Calculated properties

| formula | case | functional | remark | result |
|---|---|---|---|---|
| amorphous InGaZnO4 surface model (OH coverage = 6.9 nm⁻²) | band of the bend of OH bonded to Hf and In (the lower in wavenumber of 2 such; one mode per cell) at the reacting site after the step O-HfCl3* + H2O → O-HfCl2(OH)* + HCl (earlier: HfCl4 binds at O-H and loses Cl as HCl), 1.2 nm² per periodic cell | rev-vdW-DF2 | such values missed their lab check in r2SCAN+rVV10; one small patch, and a learned potential made the glass; other bonds also changed, which the equation doesn't show; the product may have lower forms; less sure, as it couples to atoms that were held | harmonic wavenumber 433 cm-1 |
| low-cristobalite SiO2(101) (single-silanol coverage: 4.9 nm⁻²) | band of the symmetric Si-O stretch of O bonded to C and Si (mixed with the skeletal bend at Si bonded to C and three O; one mode per cell) at the reacting site after the step O-H* + SiPh(OMe)3 → O-SiPh(OMe)2* + MeOH, 1.6 nm² per periodic cell | rev-vdW-DF2 | such values missed their lab check in r2SCAN+rVV10; the product may have lower forms | harmonic wavenumber 757 cm-1 |
| cubic AlAs | defect pair of a vacant As site and C substituting for As, charge 0, Cs symmetry, local vibrational mode: the 6th highest of 11 found about its light atoms, mostly of atoms other than the defect's C, in a phonon gap | r2SCAN | its lab check passed, but had no case like this; the defect has a further local mode, which wasn't calculated | harmonic wavenumber 305 cm-1 |
| AlN(0001) slab with its topmost Al atoms present as 75% Al–NH2 and 25% Al–NH3 | band of the Al-N stretch of NH3 bonded to Al (mixed with the motion of the slab's own bonds; wag of NH2 bonded to Al; 5 modes per cell), 1.0 nm² per periodic cell | PBEsol | the slab has an unscreened polarization field | harmonic wavenumber (intensity-weighted mean) 581 cm-1 |
| surface-hydroxylated α-Al2O3(0001) with bridge-bonded OH at an areal density of 15.3 nm⁻² | band of the Mo-F stretch of F bonded to Mo (the higher in wavenumber of 2 such; one mode per cell) at the reacting site after the step O-H* + MoF6 → O-MoF5* + HF, 1.4 nm² per periodic cell | r²SCAN+rVV10 | such values missed their lab check in r2SCAN+rVV10; the product may have lower forms | harmonic wavenumber 676 cm-1 |
| bare (110)-oriented Mo | band of the antisymmetric C-H stretch of CH3 bonded to Al (2 modes per cell) at the reacting site after the step AlHMe2 → AlMe2* + H*, 1.1 nm² per periodic cell | PBEsol | such values missed their lab check in r2SCAN+rVV10; the product may have lower forms | harmonic wavenumber (intensity-weighted mean) 3044 cm-1 |
| hydroxyl-terminated monoclinic HfO2(-111) with 2.3 terminal and 2.3 bridged OH per nm² | band of the Hf-O stretch of O bonded to Hf and Si (the higher in wavenumber of 2 such; one mode per cell) at the reacting site after the step O-H* + SiH3(NSi2H6) → O-SiH3* + disilazane, 1.3 nm² per periodic cell | r²SCAN+rVV10 | such values missed their lab check in r2SCAN+rVV10; the product may have lower forms | harmonic wavenumber 616 cm-1 |
| β-Si3N4(0001) with NH2 and NH coverages of 6.0 and 6.0 nm⁻² | gain peak (mostly the wag of NH2 bonded to two Si) in the infrared difference spectrum (after less before, reacting groups only, field normal to the surface, 20 cm-1 line width) of the step N-H* + MoF6 → N-MoF5* + HF, 1.5 nm² per periodic cell | r²SCAN+rVV10 | such values missed their lab check in r2SCAN+rVV10; other bonds also changed, which the equation doesn't show; the product may have lower forms | harmonic wavenumber 1265 cm-1 |
| bare (111)-oriented Ir | band of the umbrella of CH3 bonded to C (mixed with the antisymmetric deformation of CH3 bonded to C; one mode per cell) at the reacting site after the step Pt(MeCp)Me3 → Pt(MeCp)Me2* + Me*, 1.0 nm² per periodic cell | rev-vdW-DF2 | such values missed their lab check in r2SCAN+rVV10; other bonds also changed, which the equation doesn't show; the product may have lower forms | harmonic wavenumber 1326 cm-1 |
| clean Si(111) 2×2 adatom reconstruction | gain peak (mostly the symmetric Ge-H stretch of GeH3 bonded to Si) in the infrared difference spectrum (after less before, reacting groups only, field normal to the surface, 20 cm-1 line width) of the step Ge2H6(g) → GeH3* + GeH3* (at an adatom and the nearest rest atom (bare Si and bare Si)), 1.5 nm² per periodic cell | r²SCAN+rVV10 | the product may have lower forms | harmonic wavenumber 2119 cm-1 |
| bare Ru(0001) | band of the antisymmetric C-H stretch of CH3 bonded to N (the 2nd highest in wavenumber of 3 such; 7 modes per cell) at the reacting site after the step Ta(NMe2)5 → Ta(NMe2)4* + NMe2*, 1.0 nm² cell | PBEsol | such values missed their lab check in r2SCAN+rVV10; another conformer than in r2SCAN+rVV10; the product may have lower forms | harmonic wavenumber (intensity-weighted mean) 2921 cm-1 |
| zinc-blende GaAs | defect pair of O substituting for As and Mg substituting for Ga, charge 0, Cs symmetry, local vibrational mode: the 3rd highest of 4, shared by the defect's Mg and O | r2SCAN | - | harmonic wavenumber 328 cm-1; harmonic wavenumber (64-site cell, one k-point) 330 cm-1; harmonic wavenumber (¹⁸O in place of ¹⁶O at the defect's O) 323 cm-1; harmonic wavenumber (²⁶Mg in place of ²⁴Mg at the defect's Mg) 323 cm-1 |